## Ge$_{3}$Si$_{5}$ (#10), P dopant on a Si site (site 3 of 5), 1/20 substitution
r²SCAN results
unit-cell parameter a: 6.769 Å
b: 3.897 Å
length of lattice vector c: 12.89 Å
⟨d⟩ from the doped site to its 4 NNs: 2.398 Å
ΔV$_{atom}$/V$_{atom}$: -0.472 %

## cubic indium digermanate, Si dopant on a Ge site, 1/8 substitution
r²SCAN results
unit-cell parameter a: 9.700 Å
⟨d⟩ from the doped site to its 6 NNs: 1.798 Å
ΔV$_{atom}$/V$_{atom}$: -1.161 %

## Nb$_{3}$Rh$_{7}$ (#12)
r²SCAN results
unit-cell parameter a: 14.19 Å
b: 3.894 Å
length of lattice vector c: 5.491 Å
crystallographic density D$_{x}$: 11.22 g/cm³
mean NN distance: 2.677 Å
conventional unit-cell parameter β: 103.1 deg

## PtPd4Ni4 (I4/mmm), Co substituting for Ni, 1 in 12
r²SCAN results
unit-cell parameter a: 8.093 Å
length of lattice vector c: 3.652 Å
⟨d⟩ from the doped site to its 12 NNs: 2.645 Å
ΔV$_{atom}$/V$_{atom}$: 0.335 %

## delafossite AgInO2 (R-3m), Te substituting for In, 1 in 7
r²SCAN results
unit-cell parameter a: 3.308 Å
length of lattice vector c: 19.19 Å
⟨d⟩ from the doped site to its 6 NNs: 2.188 Å
ΔV$_{atom}$/V$_{atom}$: 2.743 %

## CdAlSbTe (#160)
r²SCAN results
unit-cell parameter a: 4.462 Å
length of lattice vector c: 22.26 Å

## V3W5 (Im-3m)
r²SCAN results
unit-cell parameter a: 6.193 Å

## ZnIn$_{2}$ (#225), Cd dopant on an In site, 1/16 substitution
r²SCAN results
unit-cell parameter a: 6.531 Å
⟨d⟩ from the doped site to its 4 NNs: 2.821 Å
ΔV$_{atom}$/V$_{atom}$: -0.517 %